Computed values

[r²SCAN] Hf2MnInBi2 (P4/mmm): E_f = -0.04 eV/atom